Calculated properties

r2SCAN+D3(BJ) gives ZrTiSi (P4/nmm, tetragonal) an atomic volume of 17 Å³ per atom. DD-r2SCANH+SOC gives BeCd<sub>2</sub>Te<sub>3</sub> (P3m1, trigonal) ((0001) biaxial strain, ε<sub>∥</sub> = +2.4%, ε<sub>⊥</sub> = 0) a calculated smallest valence-to-conduction band gap at the same k-point of 1.864 eV. WC gives Ca<sub>2</sub>AuP (Fm-3m, cubic) an average electron effective mass of 0.14 m0. r²SCAN predicts that Na<sub>2</sub>CuAs (Cmcm, orthorhombic) (+1% axial strain in the [001] direction) has a strain energy of 0.321 meV atom⁻¹ and a σ<sub>uniaxial</sub> (tensile > 0) of 0.490 GPa.